{"formula": "near-interface C dangling-bond defect (three Si neighbors) in the polar-face SiO2/4H-SiC stack after substitution of Al for the undercoordinated atom", "case": "depth 0.9 Å in the 4H-SiC, SiO2 on C-face (000-1), interface 2", "xc": "TASK", "remark": "one site in one model; a metastable level in HSE06; includes a wider rearrangement of the stack; its depth differs with its charge; the same calculation in HSE06 missed its lab check", "transition level above valence band of 4H-SiC (+3/+2) [eV]": 0.82}